Calculated properties

Compound & Case & Method & Remark & Quadrupole coupling C_Q of ¹⁷O [MHz] & Field-gradient asymmetry η \\
\hline
glassy InGaZnO4 & O atom (bonded to 2 In, 1 Ga and 1 Zn; to 3 In and 1 Ga without the defect; 2.83 Å from the defect) at an O vacancy holding one H (charge -1; as H on metal; the missing O was bonded to 2 In and 1 Zn; nearest metals In at 1.9 Å, Zn at 2.2 Å, In at 2.2 Å, Ga at 3.3 Å and Ga at 3.6 Å) & r2SCAN meta-GGA & such values missed their lab check; a learned potential made the glass; it may ionize in a larger cell; metals trap two of the electrons, and in HSE06 such forms are almost never as stable as charge +1; includes a lasting rearrangement of the glass & 3.55 & 0.24 \\